Formula & Symmetry & Case & Theory & Remark & Result \\
\hline
bare Ru(0001) & - & reaction [C2H3O2]* + HfI4 → I* + [C2H3O2]HfI3* at a full inhibitor layer of acetic acid (bound by AcOH → C2H3O2* + ½ H2; 7.6 per nm²), 1.57 nm² cell, gas at 10 Pa & transition-state theory on rev-vdW-DF2//r2SCAN+rVV10 & not checked against measurements; a chelated product may be lower; a product has no bond to the surface, and might desorb; with estimated vibrations & log₁₀ of the net reaction rate per surface site (s⁻¹) at 150 °C, side reactions ignored -20.4; log₁₀ of the net reaction rate per surface site (s⁻¹) at 250 °C, side reactions ignored -16.7; log₁₀ of the net reaction rate per surface site (s⁻¹) at 350 °C, side reactions ignored -14.2 \\
SiOCH, modeled as methylated amorphous SiO$_2$ with 2.8 Si-CH$_3$ and 1.4 OH per nm² & - & reaction Ru(acac)2(CO)2 → Ru(acac)2(CO)* + CO (Ru(acac)2(CO)2 = bis(acetylacetonato)dicarbonylruthenium) at a full inhibitor layer of (dimethylamino)trimethylsilane (bound by SiMe3(NMe2) + H* → SiC3H9* + C2H7N; 0.7 per nm²), 1.45 nm² cell & HSE06-D3(BJ)//r2SCAN+rVV10 & not checked against measurements; one patch of a glass that a learned potential made; the slab may have a lower form & apparent activation energy relative to the separated reactants 0.91 eV; activation energy from the adsorbed state 2.00 eV; ΔE‡ shift of the TS level by the inhibitor (inhibited − uninhibited, best site on each) 0.41 eV; adsorbed-product state energy with respect to the isolated reactants 0.91 eV; E(separated products) − E(separated reactants) 1.17 eV \\
SiH2(NHtBu)2 adsorbed on Si0.5Ge0.5(100)-(2×1), with one Cl on each dimer atom & - & coverage 0.41 per nm², intact & r2SCAN+rVV10 & one random arrangement of the alloy & closest nonbonded contact between adsorbate H and surface Cl 2.87 Å \\
reaction 10 Al(CH3)2Cl(g) + TiF4(g) + 7/2 H2(g) → TiAl(s) + 4 Al(CH3)2F(g) + 5 Al(CH3)Cl2(g) + 7 CH4(g) & - & - & optB88-vdW//rev-vdW-DF2 & this method missed its lab check, putting depositions too far uphill & electronic reaction energy ΔE$_r$ -4.38 eV; reaction free energy ΔG(T = 200 °C, p$_i$ = 1 bar for each gas) -4.00 eV; reaction free energy ΔG(T = 300 °C, p$_i$ = 1 bar for each gas) -4.03 eV; reaction free energy ΔG(T = 400 °C, p$_i$ = 1 bar for each gas) -4.06 eV \\
surface reaction Al(CH$_3$CH(CH$_2$)CH$_3$)(ads) + H(ads) → Al(ads) + CH$_3$CH(CH$_3$)CH$_3$(ads) on IrAl(110) with Al/Ir termination & - & - & RPBE//rev-vdW-DF2 & - & activation energy relative to the separately adsorbed reactants 1.95 eV \\
Cl adsorbed on clean Al(110), coverage 13.3 nm⁻² & - & 0.90 nm² cell & r2SCAN+rVV10 & a rebuilt layer, which a real surface needn't reach & mean QTAIM (Bader) atomic charge of added Cl bonded to 1 Al -0.81 e; mean bonded Cl-Al interatomic distance, added Cl attached to 1 Al 2.086 Å \\
H interstitial in amorphous InGaZnO$_4$ (cooling rate 3 K/ps) & - & mean over sites, Fermi level at the conduction band minimum, against ½H2 & DD-PBE0 & a learned potential made the glass; not checked against measurements & defect formation energy E^f[X^q] for q = +1 -0.30 eV; formation energy E$_f$ of the -1 charge state (-1 state restricted to the hydride) 0.77 eV \\
p(2×2)-O/Ir(111) (0.25 ML, fcc hollow) & - & surface Ir atom (bonded to O and 9 Ir, and to In of the adsorbate; 1.2 Å below the adsorbate-free surface's top heavy atom; one of 3 alike) beside intact adsorbed InMe3, coverage 0.98 per nm² & r2SCAN on r2SCAN+rVV10 geometries & at best metastable, as a reacted form is lower & atoms-in-molecules (AIM) charge on Ir in the ground state 0.17 e; Bader charge on Ir in the core-hole state, including the charge of the hole 0.01 e \\
amorphous In-Ga-Zn oxide (In:Ga:Zn = 1:3:2) & - & O atom (bonded to 1 In, 1 Ga and 1 Zn; 2.56 Å from the defect) at an O vacancy holding two H (charge 0; as two H on metals; the missing O was bonded to 1 In, 1 Ga and 2 Zn; nearest metals Zn at 1.7 Å, Ga at 1.9 Å, Zn at 2.3 Å, In at 2.4 Å and Zn at 3.5 Å) & HSE06 on r2SCAN geometries & such values missed their lab check; a learned potential made the glass & oxygen-17 quadrupolar coupling C_Q 5.71 MHz \\
initially bare m-HfO$_2$($\bar{1}$11) at an oxygen replacement density of 6.9 nm⁻², with 2 Cl taking the place of each O & - & 1.31 nm² cell & RPBE//r2SCAN+rVV10 & a rebuilt layer, which a real surface needn't reach & shift of the vacuum level from the unmodified surface, relative to the potential deep in the slab 2.04 eV \\
bare (110) face of RuAl & - & surface Ru atom (bonded to H, 6 Al and 4 Ru, and to Cl of the adsorbate; 0.1 Å above the adsorbate-free surface's top heavy atom) beside reacted HCl (split into Cl (on Al and Ru) and H (on Ru)), coverage 1.00 per nm² & r2SCAN ΔSCF on r2SCAN+rVV10 geometries & its lab check passed, but had no case like this; other products may be lower & Ru 3d5/2 binding energy shift relative to the substrate peak 0.13 eV; initial-state contribution to the substrate-referenced ruthenium 3d5/2 binding-energy shift 0.24 eV; core-hole screening contribution to the Ru 3d5/2 BE shift relative to the substrate signal -0.11 eV \\
an O vacancy with 2 N in place of 2 O beside it near the interface of amorphous SiO2 on amorphous InGaZnO4 (model 2) & - & 0.4 Å into the amorphous SiO2 from interface 1 & DFT-HSE06 & one site in one model; a nearby site is lower; a lower state of another sort isn't counted; includes a wider rearrangement of the stack; this method missed its lab check & thermodynamic transition level ε(+1/0) relative to the valence band maximum of amorphous InGaZnO$_4$ 1.06 eV \\
c-boron arsenide & - & P$_\text{B}$, charge +2, no free-carrier scattering, 1e20 defects/cm³ & PBEsol (partly with r2SCAN force constants) + T-matrix and Boltzmann transport & the same calculation in r2SCAN missed its lab check on dopants that give free carriers; from a small supercell, whose images affect the defect strongly & κ$_{lat}$ at 300 K with the defects modeled as pure mass disorder 696 W/mK; LTC at 300 K with the defect modelled solely by changes in interatomic force constants 297 W/mK \\
zinc-blende GaAs & F-43m & Bi on Ga's site, neutral, 1e20 defects/cm³, 300 K, relaxation-time approximation & HSE06 (partly with r2SCAN force constants) + T-matrix and Boltzmann transport & the same calculation in r2SCAN missed its lab check; from a small supercell, whose images affect the defect strongly & vibrational frequency below which modes carry 50% of the phonon heat flux 2.4 THz; phonon MFP at 50% thermal conductivity accumulation 72 nm \\
amorphous In-Ga-Zn oxide (In:Ga:Zn = 1:1:2) & - & Zn atom (bonded to 4 O at 1.91 to 2.03 Å), defect-free, quenched sample 5 & r2SCAN with semicore states & such values missed their lab check; a learned potential made the glass & electric quadrupole interaction constant C_Q(⁶⁷Zn) 18.3 MHz \\
a-In-Ga-O (cation ratio In:Ga = 1:2) & - & Ga atom (bonded to 5 O; to 6 O without the defect; 3.96 Å from the defect) at an O vacancy holding one H (charge -1; as H on metal; the missing O was bonded to 2 In and 1 Ga; nearest metals Ga at 1.5 Å, In at 2.0 Å, In at 2.4 Å, Ga at 3.0 Å and Ga at 3.4 Å) & DFT-r2SCAN & such values missed their lab check; a learned potential made the glass; metals trap two of the electrons, and in HSE06 such forms are almost never as stable as charge +1 & nuclear quadrupole coupling constant C_Q of ⁷¹Ga 25.0 MHz; asymmetry parameter η of the electric field gradient tensor 0.41 \\